According to r2SCAN, PtPb4 (space group #125) has a principal EFG component V_zz at the Pb site of -10.2 ×10²¹ V/m² and a (V_xx − V_yy)/V_zz at the Pb site of 0.96.

According to r2SCAN, TlCuMnTeSe2 (space group P21/m) has a principal EFG component V_zz at the Tl site of 5.58 ×10²¹ V/m², a (V_xx − V_yy)/V_zz at the Tl site of 0.38, a principal EFG component V_zz at the Cu site of 1.06 ×10²¹ V/m², a (V_xx − V_yy)/V_zz at the Cu site of 0.48, a Cu quadrupolar coupling constant C_Q (absolute value) of 5.66 MHz and a maximum copper nuclear quadrupole resonance (NQR) frequency of 2.94 MHz.

According to r2SCAN+U, CaFeO2I (space group #12) has a principal EFG component V_zz at the I site of 12.5 ×10²¹ V/m², a (V_xx − V_yy)/V_zz at the I site of 0.81, an I quadrupolar coupling constant C_Q (absolute value) of 208 MHz and a maximum iodine nuclear quadrupole resonance (NQR) frequency of 56.8 MHz.

According to r2SCAN, Ni2Pt5Ge (space group Pbam) has a principal EFG component V_zz at the Ni site of -5.13 ×10²¹ V/m², a (V_xx − V_yy)/V_zz at the Ni site of 0.10, a Ni quadrupolar coupling constant C_Q (absolute value) of 20.1 MHz, a maximum nickel nuclear quadrupole resonance (NQR) frequency of 10.1 MHz, a principal EFG component V_zz at the Ge site of 7.58 ×10²¹ V/m² and a (V_xx − V_yy)/V_zz at the Ge site of 0.47.

At the r2SCAN+U level, PbCuTe2O7 (space group #57) shows a principal EFG component V_zz at the Pb site of -11.5 ×10²¹ V/m², a (V_xx − V_yy)/V_zz at the Pb site of 0.01, a principal EFG component V_zz at the Cu site of -13.8 ×10²¹ V/m², a (V_xx − V_yy)/V_zz at the Cu site of 0.07, a Cu quadrupolar coupling constant C_Q (absolute value) of 73.5 MHz and a maximum copper nuclear quadrupole resonance (NQR) frequency of 36.8 MHz.

According to r2SCAN, La6Ir2O (space group #14) has a principal EFG component V_zz at the O site of -1.02 ×10²¹ V/m², a (V_xx − V_yy)/V_zz at the O site of 0.32, an O quadrupolar coupling constant C_Q (absolute value) of 0.633 MHz and a maximum oxygen nuclear quadrupole resonance (NQR) frequency of 0.186 MHz.

At the r2SCAN+rVV10 level, Cd2GeS4 (space group #121) shows a principal EFG component V_zz at the S site of 11.8 ×10²¹ V/m², a (V_xx − V_yy)/V_zz at the S site of 0.65, a S quadrupolar coupling constant C_Q (absolute value) of 19.9 MHz and a maximum sulfur nuclear quadrupole resonance (NQR) frequency of 10.6 MHz.

At the r2SCAN level, Ba2InO3Cl (space group #129) shows a principal EFG component V_zz at the In site of 4.51 ×10²¹ V/m², a (V_xx − V_yy)/V_zz at the In site of 0.00, an In quadrupolar coupling constant C_Q (absolute value) of 84.2 MHz, a maximum indium nuclear quadrupole resonance (NQR) frequency of 14.0 MHz, a principal EFG component V_zz at the Cl site of 1.35 ×10²¹ V/m² and a (V_xx − V_yy)/V_zz at the Cl site of 0.00.

At the r2SCAN level, YbPtGe (space group #62) shows a principal EFG component V_zz at the Ge site of 8.53 ×10²¹ V/m², a (V_xx − V_yy)/V_zz at the Ge site of 0.06, a Ge quadrupolar coupling constant C_Q (absolute value) of 40.4 MHz and a maximum germanium nuclear quadrupole resonance (NQR) frequency of 6.74 MHz.

At the r2SCAN level, Ta4Mn3Co (space group #47) shows a principal EFG component V_zz at the Co site of 0.57 ×10²¹ V/m², a (V_xx − V_yy)/V_zz at the Co site of 0.43, a Co quadrupolar coupling constant C_Q (absolute value) of 5.84 MHz and a maximum cobalt nuclear quadrupole resonance (NQR) frequency of 1.23 MHz.

According to r2SCAN, Hf3Pd2Zn4 (space group #12) has a principal EFG component V_zz at the Pd site of 11.5 ×10²¹ V/m², a (V_xx − V_yy)/V_zz at the Pd site of 0.02, a Pd quadrupolar coupling constant C_Q (absolute value) of 183 MHz and a maximum palladium nuclear quadrupole resonance (NQR) frequency of 54.9 MHz.

According to r2SCAN, Zr2Nb (space group #129) has a principal EFG component V_zz at the Nb site of 5.79 ×10²¹ V/m², a (V_xx − V_yy)/V_zz at the Nb site of 0.00, a Nb quadrupolar coupling constant C_Q (absolute value) of 44.8 MHz and a maximum niobium nuclear quadrupole resonance (NQR) frequency of 7.47 MHz.